rhombohedral LaBO$_3$ (lanthanum borate) [R$\bar{3}$c] / DFT (r2SCAN) / bulk modulus: 122 GPa
monoclinic Hf$_2$N$_2$Po [C2/c] / DFT (r2SCAN) / bulk modulus: 87 GPa
monoclinic AcIr$_2$Si$_2$ [P2$_1$/c] / DFT (r2SCAN) / bulk modulus: 149 GPa
tetragonal Nb$_6$Si$_7$As$_5$ [P4mm] / DFT (r2SCAN) / bulk modulus: 161 GPa